## YSi$_{2}$(103) (I4$_{1}$/amd)/GaSe(0001) (P6$_{3}$/mmc)
r2SCAN+rVV10 with HSE06 band edges results
remark: this method failed a lab check: a barrier's change between two metals on one substrate
electron barrier: 0.383 eV
hole barrier: 1.41 eV

## SiGe(001)/Er$_{5}$Si$_{3}$ interface
r2SCAN with HSE06 band edges results
remark: 4f levels left out
electron barrier: 0.359 eV
hole barrier: 0.675 eV

## AlInN$_{2}$(100) (Pmc2$_{1}$) [wurtzite (11-20)]/La$_{2}$O$_{2}$Se(01-11) (P-3m1) interface
r2SCAN+rVV10 results
work of separation: 1.50 J/m²
shortest distance across: 1.81 Å
interface dipole: 1.33 eV

## tetragonal CuBe$_{2}$GaS$_{4}$ (I-4)
DD-r2SCANH with spin-orbit coupling results
calculated band gap: 3.73 eV

## Sc$_{3}$InN(110) (Pm-3m)/LaTaO$_{4}$(100) (P2$_{1}$/c) interface
r2SCAN+rVV10 results
shortest distance across: 1.98 Å
interface dipole: 0.605 eV

## junction between Na$_{x}$Ag$_{1-x}$TaO$_{3}$ (x = 0.5) and Ba$_{x}$Sr$_{1-x}$TiO$_{3}$ (x = 0.5) on Sr$_{0.5}$Pb$_{0.5}$TiO$_{3}$(001)
a dielectric-dependent hybrid + SOC results
remark: this method failed a lab check: barrier for electrons
electron barrier from the first layer into the second: -0.360 eV

## Nb(110)–ThO$_{2}$(111) (fluorite structure) interface
r2SCAN+rVV10 with HSE06 band edges results
electron barrier: 1.64 eV

## Au on Si(110)
r2SCAN with HSE06 band edges results
remark: this method failed a lab check: a barrier's change between two contacts on one III–V crystal; this method failed a lab check: a barrier's change between two nitrides or other such compounds on Si or Ge
electron barrier: 0.722 eV
hole barrier: 0.397 eV
measured: Au on Si: Schottky barrier for electrons = 0.8 eV (single crystal, (100) face, 290 K, collector diode of spin-valve transistor), Schottky barrier for holes = 0.34 eV (typical value, p-type)